First-principles data

Task: estimate the r2SCAN molecular dynamics result for the recoil ejection of HfCl(OH2) from the surface of amorphous HfO2 with 6.7 OH per nm², then modified (added HCl: 3.3 per nm²) (kick along the outward normal to the group fragment of 1 Hf, 1 Cl, 1 O and 2 H as a whole, which has 5 Hf-O bonds to the surface and whose Hf lies 2.37 Å below the highest atom, 1.19 nm² cell at 0 K) (remark: not checked against measurements; a learned potential made the glass).
Answer: estimated kinetic energy of outward center-of-mass motion of escaped HfCl(OH)3(OH2) for a recoil of 17.02 eV 4.54 eV and estimated kinetic energy of outward center-of-mass motion of escaped HfCl(OH)3(OH2) for a recoil of 28.36 eV 12.74 eV